{"formula": "(0001)-oriented wurtzite Al₀.₆₇Sc₀.₃₃N between shorted (110)-oriented molybdenum electrodes", "case": "8 cation planes thick, ordered alloy with zigzag chains of the rarer cation, at -2% biaxial strain, bcc Mo strained to fit the film, abrupt single-domain model, at the interface that the polarization points away from", "xc": "r2SCAN+rVV10", "remark": "not checked against measurements; the electrode is strained by up to 6.3%", "surface density of contacts between the film's Sc and the electrode's Mo [per nm²]": 16.3, "shortest distance from a film scandium atom to an electrode molybdenum atom [Å]": 2.76, "mean interfacial bond length between film Sc and electrode Mo [Å]": 3.30}